Computed values

Compound; Symmetry; System; Method; Remark; Result
rutile GeO2; P4_2/mnm; complex of a Si dopant on a Ge site and a Ge vacancy, charge state -4, C1 symmetry, close to Cs; HSE06 at r2SCAN's lattice; -; minimum Si-O bond distance at the defect site 1.654 Å
dimer-reconstructed Si0.5Ge0.5(100) bearing OH on Si and H on Ge in all dimers, in an alternating left-right pattern along the row; -; "surface Si atom (bonded to O, Si and Ge, and to O of the adsorbate; 1.5 Å below the adsorbate-free surface's top heavy atom) beside reacted CO2 (inserted into a surface Ge-Si bond), adsorption density 0.82 nm⁻²"; r2SCAN+rVV10; "one random arrangement of the alloy; other products may be lower"; "Si-O bond distance 1.64 Å; Si–Si bond length 2.35 Å; Si-Ge bond distance 2.39 Å; Si–O(ads) bond length 1.68 Å"
(2×1)-reconstructed Si(100) surface with one Si–OH and one Si–H per dimer, all Si–OH on the same side of the row; -; "surface Si atom (bonded to O and 2 Si, and to O of the adsorbate; 1.4 Å below the adsorbate-free surface's top heavy atom) beside reacted MeSO3H (split into CH4O2S (with no bond to the surface) and O (on Si)), adsorption density 0.85 nm⁻²"; r2SCAN+rVV10; other products may be lower; "Si-O bond distance 1.65 Å; minimum Si–Si bond length 2.35 Å; longest Si-Si bond distance 2.37 Å; Si–O(ads) bond length 1.65 Å"
adsorbate-free Ir(111); -; Si atom (bonded to O and 3 C) of intact adsorbed SiMe3(OMe), adsorption density 0.98 nm⁻²; r2SCAN+rVV10; -; "Si-O bond distance 1.70 Å; shortest Si–C bond length 1.86 Å; longest Si–C bond length 1.87 Å; z coordinate relative to the highest non-hydrogen atom of the slab without adsorbate 3.6 Å"
α-cristobalite SiO2(101) surface with 2.4 OSi(CH3)3 and 2.4 OH groups per nm²; -; "surface Si atom (bonded to O and 2 C, and to O of the adsorbate; 1.2 Å below the adsorbate-free surface's top heavy atom) beside reacted tBuCOOH (turned into C6H13O2 (with CH3 from the slab, on Si)), adsorption density 0.61 nm⁻²"; r2SCAN+rVV10; "one of several forms of this termination; other products may be lower"; "Si-O bond distance 1.64 Å; Si-C bond distance 1.85 Å; Si–O(ads) bond length 1.65 Å"
amorphous Si2N2O with 1.7 NH2, 3.4 OH and 3.4 NH per nm²; -; "surface Si atom (bonded to O and 3 N; 3.4 Å below the surface's top heavy atom; one of 3 alike)"; r2SCAN+rVV10; "one small patch, and a learned potential made the glass; the surface is metastable, as it has a lower form"; "Si-O bond distance 1.68 Å; shortest Si–N bond length 1.69 Å; longest Si–N bond length 1.74 Å"
bare Ru(0001); -; Si atom (bonded to O and 3 C) of intact adsorbed SiMe3(OMe), coverage 0.99 per nm²; r2SCAN+rVV10; -; "Si-O bond distance 1.70 Å; shortest Si–C bond length 1.85 Å; longest Si–C bond length 1.87 Å; z coordinate relative to the highest non-hydrogen atom of the slab without adsorbate 3.5 Å"
TiN(100) (clean surface); -; Si atom (bonded to O and 3 C) of intact adsorbed SiMe3(OMe), adsorption density 0.86 nm⁻²; r2SCAN+rVV10; -; "Si-O bond distance 1.69 Å; shortest Si–C bond length 1.86 Å; longest Si–C bond length 1.87 Å; z coordinate relative to the highest non-hydrogen atom of the slab without adsorbate 3.3 Å"
monoclinic HfO2; P2_1/c; complex of a Si dopant on a Hf site and an interstitial Cu atom, charge state +1, C1 symmetry; RPBE at r2SCAN's lattice; the structure may be metastable in r2SCAN; minimum Si-O bond distance at the defect site 1.682 Å
gaseous hydroxytrimethylsilane (SiMe3(OH)); -; Si atom (bonded to O and 3 C), free gas-phase molecule; r2SCAN+rVV10; -; "Si-O bond distance 1.66 Å; shortest Si–C bond length 1.86 Å; longest Si–C bond length 1.87 Å"
clean α-Al2O3(0001) surface; -; "Si atom (in C3H9OSi; bonded to O and 2 C, and to O of the surface) of reacted SiMe3(OMe) (split into C3H9OSi (on Al and O) and CH3 (on Al)), adsorption density 0.73 nm⁻²"; r2SCAN+rVV10; other products may be lower; "Si-O bond distance 1.76 Å; shortest Si–C bond length 1.85 Å; longest Si–C bond length 1.86 Å; d(Si–O_surf) 1.67 Å; z coordinate relative to the highest non-hydrogen atom of the slab without adsorbate 2.0 Å"
clean (010) face of orthorhombic NiSi (Pnma, shortest axis b); -; Si atom (bonded to O and 3 C) of intact adsorbed SiMe3(OMe), adsorption density 0.89 nm⁻²; r2SCAN+rVV10; "the thin slab distorts; the surface is metastable, as it has a lower form"; "Si-O bond distance 1.75 Å; shortest Si–C bond length 1.85 Å; longest Si–C bond length 1.86 Å; z coordinate relative to the highest non-hydrogen atom of the slab without adsorbate 3.2 Å"